Computed values

Ga on Sn's site in free-standing monolayer 1T-SnS2 by HSE06 (remark: such values missed their lab check) -> (+1/-1) transition level above the valence band 1.13 eV, (+1/-1) transition level below the conduction band 1.39 eV, ε(+1/-1) − E_vac -6.31 eV
P42/nmc tetragonal HfO2 containing 6.25% lanthanum and 3.12% tungsten on the metal sites, stress-free, Hf29La2WO64 SQS supercell, one configuration by HSE06 on r2SCAN+rVV10 geometries (remark: not checked against measurements; the tetragonal cell is distorted, and is tetragonal only on average) -> calculated E_g (counting any defect levels) 4.41 eV
rutile TiO2 with 2 Sc for Ti and 1 O vacancy in 12 formula units, lowest arrangement found, stress-free, space group Pm, the ideal rutile cell's axes a ≤ b by LDA (remark: not checked against measurements; the rutile cell can't hold a distortion that may lower it; undoped rutile TiO2 comes out much too soft; includes local shifts around the defects) -> site-averaged Ti polar displacement δ_a 0.029 Å, site-averaged Ti polar displacement δ_b 0.029 Å, mean polar off-centring of titanium along the c axis 0.006 Å
elementary step CH3CH(C)NCHCNCCH2* + * → CH3CH(C)NCHCNCCH* + H* on Ni(111) by optB88-vdW//rev-vdW-DF2 (remark: not checked against measurements) -> energy of reaction with all species adsorbed separately -0.12 eV
hydroxylated β-Ga2O3(010) (5.8 terminal OH/nm², 5.8 bridging OH/nm²), band of the antisymmetric Ga-O stretch of OH bonded to two Ga (mixed with the skeletal bend at OH bonded to two Ga; Ga-O stretch of OH bonded to Ga; 8 modes per cell), 1.4 nm² per periodic cell by r2SCAN+rVV10 (remark: not checked against measurements; noisy force constants; less sure, as it couples to atoms that were held) -> IR band intensity per simulation cell (electric field along the surface normal) 16 km/mol
amorphous HfO2 with 6.7 OH/nm² after adsorption of 5.0 HCl/nm², 1.20 nm² slab cell by HSE06//r2SCAN+rVV10 (remark: a rebuilt layer, which a real surface needn't reach; one patch of a glass that a learned potential made) -> E_VBM − E_vac for the upper half of the slab -8.11 eV, conduction band minimum of the slab's upper half relative to vacuum -2.62 eV
wurtzite AlN with Ca on 4.17% of the cation sites and Hf on 4.17% of the cation sites, stress-free, one quasi-random Al44Ca2Hf2N48 cell, single domain by HSE06 (remark: not checked against measurements) -> 33 component of the piezoelectric stress tensor e 1.75 C/m2, 31 component of the piezoelectric stress tensor e -0.63 C/m2, 15 component of the piezoelectric stress tensor e -0.33 C/m2, effective thin-film piezoelectric coefficient e31,f -1.26 C/m2
AlNi (Pm-3m), unsupported Ø 0.85 nm nanowire with [111] axial orientation, made, 24-atom Al12Ni12 repeat unit, axial transport at 300 K by r²SCAN (remark: not checked against measurements) -> ballistic conductance at -0.2 eV relative to the Fermi level 6.12 G₀, ballistic conductance at -0.1 eV relative to the Fermi level 6.89 G₀, ballistic conductance at +0.1 eV relative to the Fermi level 7.65 G₀, ballistic conductance at +0.2 eV relative to the Fermi level 9.05 G₀
gaseous CH3NHC(CH)CH3 by ωB97M-V//ωB97X-D3(BJ) (remark: not checked against measurements) -> adiabatic electron affinity EA_ad 0.83 eV
rutile TiO2 with 2 Ga for Ti and 1 O vacancy in 8 formula units, lowest arrangement found, (101) film clamped to the lattice of RuO2, space group P1 by r2SCAN+rVV10 (remark: not checked against measurements; for one orientation of the dopants) -> normalized projection of the VBM onto O atoms 0.99, Ti contribution to the conduction band minimum 0.87, O contribution to the conduction band minimum 0.07, Ga contribution to the conduction band minimum 0.05
zinc-blende SiGe (F-43m), B on Si's site next to a vacancy of Ge, an ordered alloy, net spin 0 μB at charge -1 and 1 μB at charge -2 by DD-r2SCAN (remark: the same atoms are lower as another defect; the spin is unsure; the pair isn't bound at some charges; such values missed their lab check) -> E_rel (q = -1, from the q = -2 geometry) 0.21 eV, Huang–Rhys factor on the q = -1 potential energy surface, starting from the q = -2 structure 16, accepting-mode phonon energy ħΩ for charge state -1, along the -1/-2 configuration coordinate 13 meV, E_rel (q = -2, from the q = -1 geometry) 0.16 eV, Huang–Rhys factor on the q = -2 potential energy surface, starting from the q = -1 structure 17, accepting-mode phonon energy ħΩ for charge state -2, along the -1/-2 configuration coordinate 9 meV
sublimation reaction 2 ZrCl4(s) → Zr2Cl8(g), chain structure, P2/c, Z = 2 (primitive cell) by r2SCAN+rVV10//rev-vdW-DF2 (remark: the same calculation in rev-vdW-DF2 missed its lab check on differences between like compounds) -> E_sub (no ZPE or thermal corrections) 175.9 kJ/mol, Δ_subH at 298 K 171.1 kJ/mol
isolated Ru adatom on Mo(110) whose top layer contains Cr at a fraction of 1/4 by transition-state theory on RPBE with PBEsol's prefactor (remark: not checked against measurements; the added element's arrangement is assumed) -> single-path hopping rate in the most favourable direction at 25 °C 0.0057 s⁻¹, single-path hopping rate in the most favourable direction at 100 °C 4.8 s⁻¹, single-path hopping rate in the most favourable direction at 250 °C 10000 s⁻¹, single-path hopping rate in the most favourable direction at 400 °C 740000 s⁻¹
bare (110)-oriented tungsten surface, ordered monolayer of the carboxylic acid C12H24O2 (R-COOH → RCOO* + ½ H2, R = undecyl), grafting density 3.54 molecules/nm², 1 per simulation cell by rev-vdW-DF2 (remark: not checked against measurements) -> substrate work function before coating 5.07 eV
gas-phase reaction CH2CCHCCH → CHCCHCCH + H by rev-vdW-DF2//PBE0-D3(BJ) (remark: not checked against measurements) -> ΔH_r(T = 298 K) 355.0 kJ/mol
amorphous SiBCN with 8% H (modelled as Si28B24N54C8H10), reaction Si-C + HF → Si-F + H-C of one molecule with one Si-C bond, at one 1.82 Å bond picked for a low transition state, with the attacked Si bonded to 3 N and 1 C, and the leaving C to 1 B and 2 Si at angles of 106° and 133° to the bond by r2SCAN on r2SCAN+rVV10 geometries (remark: barely checked against measurements; the glass is a bond-switching model; other bonds change too; this glass's gap and easiest reactions may be those of defects; probably about 0.2 eV too low, to judge by coupled cluster on molecules; the attacked bond doesn't fully break) -> E_a (from the molecule's lowest state next to the bond) 0.19 eV
In-Ga-Zn oxide (amorphous, 2:1:2 metal atomic ratio), In atom (bonded to 5 O; 2.68 Å from the defect) at interstitial H (charge -1; as a hydroxyl; nearest metals Zn at 2.6 Å, In at 2.7 Å, In at 2.7 Å, In at 2.8 Å and Zn at 3.0 Å) by HSE06 on r2SCAN geometries (remark: such values missed their lab check, which had only other elements; a learned potential made the glass; metals trap two of the electrons, and in HSE06 such forms are almost never as stable as charge +1; includes a lasting rearrangement of the glass) -> ¹¹⁵In C_Q -207 MHz
Ti(OMe)4 adsorbed on bare Cu(111), coverage 1.14 × 10¹⁴ cm⁻², molecular state by vdW-DF2 (remark: the same calculation in r2SCAN+rVV10 missed its lab check; counts from the monomer, though the vapour can be largely dimers) -> E_slab+ads − E_slab − E_ads,free -0.62 eV
In-Ga-Zn oxide (amorphous, 1:1:2 metal atomic ratio), O atom (bonded to 1 In, 1 Ga and 2 Zn at 1.89 to 2.18 Å), quenched structure 4, no defects by r²SCAN (remark: such values missed their lab check; a learned potential made the glass) -> ¹⁷O quadrupolar coupling constant C_Q 1.90 MHz, quadrupole asymmetry parameter η 0.34
wz-GaN with a cation-site Er concentration of 8.33%, stress-free, Ga44Er4N48 SQS supercell, one configuration by LDA (remark: not checked against measurements) -> low-frequency dielectric constant for E ⊥ c, clamped cell 10.16, clamped static relative permittivity along the c axis 11.54
a free-standing (011) film of 8 cation layers cut from polar orthorhombic (Pca21) ZrO2, polar axis c, with 2 × (F⁻ added on the positive face and O replaced by F on the negative face) per 38 Å² cell by r2SCAN on r2SCAN+rVV10 geometries (remark: not checked against measurements; includes the effect of the field from its faces' net charge; it may have no barrier to the lower form; only metastable) -> slab excess energy over the bulk crystal and isolated HF and H2O at 0 K, divided by the combined area of both faces 0.578 J/m2, formation energy relative to bulk monoclinic P21/c and gas-phase HF and H2O at 0 K 220.5 meV per cation
rs-GaN with 8.33 cation% Yb, stress-free, Ga44Yb4N48 SQS supercell, one configuration by LDA (remark: the same calculation in r2SCAN+rVV10 missed its lab check) -> relative energy with respect to the wurtzite phase 725.1 meV per formula unit
rhodium cluster (n = 2) on a monolayer WS2 support, most stable structure located, not reacted with the substrate by rev-vdW-DF2 (remark: the same calculation in r2SCAN+rVV10 missed its lab check) -> energy gain per atom on clustering of isolated adatoms (positive if clustering is favorable) 0.37 eV, energy to remove one atom from the cluster as an isolated adatom 0.74 eV, energy per atom relative to the bulk metal 2.75 eV, average binding energy per atom of the supported cluster, free-atom reference (positive = bound) 3.36 eV
clean TiN(100) surface, reaction [C6H6N]* + SiH2I2 → I* + [C6H6N]SiH2I* at a full inhibitor layer of aniline (bound by aniline → C6H6N* + ½ H2; 4.5 per nm²), less one molecule per cell,, in-plane cell area 1.78 nm² by rev-vdW-DF2//r2SCAN+rVV10 (remark: not checked against measurements; a product has no bond to the surface, and might desorb; other bonds change too) -> ΔE_rxn (separated reactants → adsorbed products) -0.33 eV
OH-terminated amorphous Al2O3 (7.2 OH nm⁻²), reaction O-H* + Ru(tmm)(CO)3 → O-Ru(CO)3(tmm·H)* (Ru(tmm)(CO)3 = tricarbonyl(trimethylenemethane)ruthenium) at a full inhibitor layer of acetic acid (bound by AcOH + OH* → C2H3O2* + H2O; 5.4 per nm²), surface cell area 1.11 nm², p = 10 Pa by transition-state theory on optB88-vdW//r2SCAN+rVV10 (remark: not checked against measurements; a surface atom is drawn up, over an unknown barrier; from a constrained structure, not a true saddle; one patch of a glass that a learned potential made; the final products' energy is unknown; the reference layer relaxed to a lower form; the slab has a lower form; with estimated vibrations) -> log10 of the net turnover frequency in s⁻¹ at 150 °C, neglecting competing reactions -40.2, log10 of the net turnover frequency in s⁻¹ at 250 °C, neglecting competing reactions -32.8, log10 of the net turnover frequency in s⁻¹ at 350 °C, neglecting competing reactions -27.8
α-cristobalite SiO2(101) with 4.9 single silanols per nm², reaction O-SiHMe2* + H → O-SiHMe(CH2)* + H2 (hydrogen abstraction by a radical; following O-H* + SiH2Me2 → O-SiHMe2* + H2; the grafted Si is bonded to one O of the surface), 1.63 nm² cell by r2SCAN+rVV10 -> position of the slab's highest filled level on the vacuum scale prior to the reaction step -7.60 eV, slab LUMO energy relative to vacuum before the reaction step -1.40 eV, change in outward electric dipole moment per cell on forming the activated complex from the unreacted surface -0.12 e Å
solid Mg(C2H12B2N)2(thf) (C2H12B2N has SMILES [BH3-][N+]([BH3-])(C)C), molecular crystal, space group Cc, 2 formula units per primitive cell by PBE0-D4//rev-vdW-DF2 (remark: the same calculation in rev-vdW-DF2 missed its lab check on differences between like compounds) -> E_sub (no ZPE or thermal corrections) 103.5 kJ/mol, Δ_subH at 298 K (approximated by static Δ_subE − 2RT) 98.6 kJ/mol, D4 contribution to ΔE_sub (static) 98.3 kJ/mol
amorphous In-Ga oxide (In:Ga = 1:2), O atom (bonded to 3 In and 1 Ga; 2.94 Å from the defect) at interstitial H (charge -1; as H on metal; nearest metals Ga at 1.5 Å, In at 3.0 Å, In at 3.0 Å, Ga at 3.1 Å and Ga at 3.2 Å) by r²SCAN (remark: not checked against measurements; a learned potential made the glass; usually not the lowest form at this charge; without the cell's charged background, about 0.2 eV higher per unit of positive charge; with the core hole its sign may differ) -> initial-state contribution to the O 1s binding energy shift from the average over O atoms in the defect-free film 0.03 eV, O 1s BE shift (initial state only, same atom, defective minus pristine) 0.18 eV
In-Ga-Zn oxide (amorphous, 2:1:1 metal atomic ratio), O atom (bonded to 2 In and 1 Ga; 3.69 Å from the defect) at an O vacancy (charge +2; the missing O was bonded to 4 In; nearest metals In at 2.1 Å, In at 2.2 Å, In at 2.6 Å, In at 2.9 Å and In at 3.5 Å) by r²SCAN (remark: not checked against measurements; a learned potential made the glass; without the cell's charged background, about 0.2 eV higher per unit of positive charge; with the core hole its sign may differ) -> initial-state contribution to the O 1s binding energy shift from the average over O atoms in the defect-free film 0.09 eV, O 1s BE shift (initial state only, same atom, defective minus pristine) 0.29 eV
gas-phase reaction RuCpEt(CO)2 → RuEt(CO)2 + Cp by a collision-limit estimate on CCSD(T)//PBE0-D3(BJ) (remark: not checked against measurements) -> log10(k∞,max/s⁻¹) at 200 °C -23.3, log10(k∞,max/s⁻¹) at 300 °C -15.6, log10(k∞,max/s⁻¹) at 400 °C -10.3
[Ga(NO3)(H2O)5]2+ in water, octahedral, singlet, ligand bound by 1 O; ligand, in any protonation state: nitrate by ωB97M-V/SMD//B3LYP-D4 with 12 explicit outer waters -> total IAO charge on the outer water molecules 0.84 e
Pd on Pt's site in free-standing monolayer 1T-PtS2 by dielectric-dependent range-separated hybrid r2SCAN (remark: such values missed their lab check) -> (0/-1) acceptor level above the valence band 2.68 eV, (0/-1) acceptor level below the conduction band 0.48 eV, ε(0/-1) − E_vac -4.59 eV